Computed values

* Cl_O in amorphous In-Ga-Zn-O (In:Ga:Zn = 10:1:1), O site originally coordinated by three In atoms at 2.01, 2.12 and 2.14 Å: DD-PBE0 (remark: a learned potential made the glass; not checked against measurements; one site in one model) transition level ε(1+/1−) measured down from the CBM -0.51 eV
* oxygen vacancy in amorphous In–Ga–Zn–O (In:Ga:Zn = 1:4:1), structure 1, 174 atoms per cell: DD-PBE0 (remark: a learned potential made the glass; not checked against measurements; corrected for the glass's own relaxation) defect level +2/0 below E$_{C}$ (positive = below the CBM), with each charge state at its minimum-energy site 0.13 eV
* Al on B's site in free-standing monolayer h-BN: rev-vdW-DF2 (remark: the conduction band edge is a weakly bound state; such values missed their lab check) transition level ε(0/1−) measured down from the CBM 0.55 eV
* interstitial H in amorphous In-Ga-Zn-O with an In:Ga:Zn atomic ratio of 5:1:6, structure 6, 162 atoms per cell: r²SCAN (remark: a learned potential made the glass; not checked against measurements; the RPA puts such levels lower in energy; the trap may ionise in a larger cell) defect level +1/-1 below E$_{C}$ (positive = below the CBM), with each charge state at its minimum-energy site -0.89 eV
* interstitial O in amorphous In-Ga-Zn-O with an In:Ga:Zn atomic ratio of 1:1:4, site geometry at q = 0: peroxide, O(1)–Zn 2.00 Å, O(1)–In 2.23 Å, O(2)–Zn 1.97, 1.98 Å: HISS (remark: a learned potential made the glass; not checked against measurements, and a related check on crystals missed; a single hole may be bound too weakly; one site in one model; includes a lasting rearrangement of the glass; a lower form of another sort isn't counted) transition level ε(0/1−) measured down from the CBM 1.23 eV, transition level ε(1−/2−) measured down from the CBM 1.78 eV, acceptor ionization energy (0/1−) 2.07 eV, transition level ε(1−/2−) measured from the VBM 1.52 eV
* substitutional N at the O site in low-density amorphous InGaZnO$_{4}$ (ρ = 5.24 g/cm³), parent site O, CN = 3: Ga (1.87 Å), In (2.11 Å), In (2.15 Å): HSE06 (remark: a learned potential made the glass; not checked against measurements, and a related check on crystals missed; the RPA puts such levels lower in energy; one site in one model) transition level ε(1+/1−) measured down from the CBM 1.17 eV
* interstitial O in amorphous In-Ga-Zn oxide (In:Ga:Zn = 2:1:1), at a site where it rests at charge 0 as a peroxide ion, with O bonded to Ga at 2.09 Å, In at 2.29 Å, and O bonded to In at 2.18 Å, In at 2.19 Å: HISS (remark: a learned potential made the glass; not checked against measurements, and a related check on crystals missed; a single hole may be bound too weakly; one site in one model) transition level ε(0/1−) measured down from the CBM 0.97 eV, transition level ε(1−/2−) measured down from the CBM 1.62 eV, acceptor ionization energy (0/1−) 2.28 eV, transition level ε(1−/2−) measured from the VBM 1.63 eV
* F on O's site in amorphous In-Ga-Zn oxide (In:Ga:Zn = 3:1:1), at an O site originally bonded to Ga at 1.83 Å, In at 2.07 Å, In at 2.20 Å: HSE06 (relaxed in HSE06) (remark: a learned potential made the glass; not checked against measurements; one site in one model; includes a lasting rearrangement of the glass) transition level ε(1+/1−) measured down from the CBM -1.23 eV
* interstitial O in amorphous In-Ga-Zn-O with an In:Ga:Zn atomic ratio of 2:1:2, at a site where it rests at charge 0 as a peroxide ion, with O bonded to Ga at 2.12 Å, In at 2.23 Å, and O bonded to Ga at 1.94 Å, Zn at 1.97 Å: HSE06 (remark: a learned potential made the glass; not checked against measurements, and a related check on crystals missed; a single hole may be bound too weakly; one site in one model) transition level ε(0/1−) measured down from the CBM 0.25 eV, transition level ε(1−/2−) measured down from the CBM 1.10 eV, acceptor ionization energy (0/1−) 2.12 eV, transition level ε(1−/2−) measured from the VBM 1.27 eV
* F_O in a-Ga$_{2}$O$_{3}$, O site originally coordinated by three Ga atoms at 1.86, 1.86 and 1.91 Å: r²SCAN (remark: a learned potential made the glass; not checked against measurements; one site in one model; includes a lasting rearrangement of the glass) transition level ε(1+/1−) measured down from the CBM 0.13 eV
* substitutional hydrogen on an oxygen site, H_O, in amorphous indium gallium zinc oxide (In:Ga:Zn = 3:2:1), averaged over sites: HSE06 (remark: a learned potential made the glass; not checked against measurements; the RPA puts such levels lower in energy; leaves out sites that trap nothing, so probably too deep for the whole film; some of its traps are shallow in r2SCAN, and may ionise in a larger cell) transition level ε(1+/1−) measured down from the CBM -0.75 eV, energy separation E$_{C}$ − E$_{T}$ for the +1/-1 transition, each charge state having made any downhill hop -0.82 eV
* N_O in a-In$_{2}$O$_{3}$, O site, d(O–In) = 2.06, 2.08, 2.19, 2.24 Å in the pristine structure: HSE06 (remark: a learned potential made the glass; not checked against measurements, and a related check on crystals missed; the RPA puts such levels lower in energy; one site in one model) transition level ε(1+/1−) measured down from the CBM 0.52 eV